DFT results

1. BiSb3Se6, neutral point defect Bi_Sb (site 1 of 3) in a sheet, 20-atom cell: DFT (LDA) electron affinity χ 5.0 eV
2. ordered Hf0.5Zr0.5S2 (P2/m), free-standing 2D crystal, 2 layers: DFT-r2SCAN electron affinity χ 5.3 eV